low quartz (SiO2), native O interstitial (O_i), charge +1, spin 1/2, about C1 symmetry, nucleus: O with 2 Si at 1.58 to 1.64 Å, 3.59 Å from the atom with the most spin / PBEsol on HSE06 geometries / isotropic hyperfine parameter a for ¹⁷O -0.41 MHz / axial component of the ¹⁷O hyperfine tensor, (A∥ − A_iso)/2 -6.61 MHz / nuclear quadrupole coupling constant of ¹⁷O -4.88 MHz / spin density integrated over the atom's Voronoi cell 0.037 electrons
monoclinic HfO2, C–F defect pair (C_O–F_i), charge 0, spin 1/2, on the O site with 3 Hf at a mean 2.08 Å, about C1 symmetry, nucleus: O with 1 C at 1.44 Å and 3 Hf at 2.11 to 2.21 Å, 1.44 Å from the atom with the most spin / DD-PBE0 on HSE06 geometries (remark: a lower, rearranged state exists) / isotropic hyperfine parameter a for ¹⁷O -14.5 MHz / axial component of the ¹⁷O hyperfine tensor, (A∥ − A_iso)/2 -18.0 MHz / nuclear quadrupole coupling constant of ¹⁷O -6.42 MHz / spin density integrated over the atom's Voronoi cell 0.105 electrons
rutile GeO2, Al substituting for Ge (Al_Ge), charge 0, spin 1/2, about Cs symmetry, nucleus: O with 2 Ge at 1.85 to 1.87 Å and 1 Al at 1.91 Å, 2.66 Å from the atom with the most spin, mean of 2 alike / DD-PBE0 on HSE06 geometries / isotropic hyperfine parameter a for ¹⁷O -5.95 MHz / axial component of the ¹⁷O hyperfine tensor, (A∥ − A_iso)/2 -6.55 MHz / nuclear quadrupole coupling constant of ¹⁷O 6.71 MHz / spin density integrated over the atom's Voronoi cell 0.035 electrons
sinoite (Si2N2O), Fe substituting for Si (Fe_Si), charge 0, spin 2, about C1 symmetry, nucleus: O with 1 Si at 1.62 Å and 1 Fe at 1.77 Å, 1.77 Å from the atom with the most spin / DD-PBE0 on HSE06 geometries / isotropic hyperfine parameter a for ¹⁷O -13.5 MHz / axial component of the ¹⁷O hyperfine tensor, (A∥ − A_iso)/2 3.08 MHz / nuclear quadrupole coupling constant of ¹⁷O -4.14 MHz / spin density integrated over the atom's Voronoi cell 0.137 electrons
corundum (Al2O3), missing O atom (v_O), charge +1, spin 1/2, about C2 symmetry, nucleus: O with 4 Al at 1.84 to 1.99 Å, 1.84 Å from the atom with the most spin, mean of 2 alike / HSE06 hybrid DFT / isotropic hyperfine parameter a for ¹⁷O -9.77 MHz / axial component of the ¹⁷O hyperfine tensor, (A∥ − A_iso)/2 -2.18 MHz / nuclear quadrupole coupling constant of ¹⁷O 2.55 MHz / quadrupole asymmetry parameter 0.44 / spin density integrated over the atom's Voronoi cell 0.015 electrons / PAW-sphere s spin population of the atom 0.001 electrons
wurtzite ZnO, F–N defect pair (F_O–N_O), charge +1, spin 1/2, about Cs symmetry, nucleus: O with 4 Zn at 1.93 to 1.98 Å, 3.21 Å from the atom with the most spin, mean of 2 alike / DD-PBE0 on HSE06 geometries / isotropic hyperfine parameter a for ¹⁷O -1.39 MHz / axial component of the ¹⁷O hyperfine tensor, (A∥ − A_iso)/2 -1.80 MHz / nuclear quadrupole coupling constant of ¹⁷O -0.56 MHz / spin density integrated over the atom's Voronoi cell 0.008 electrons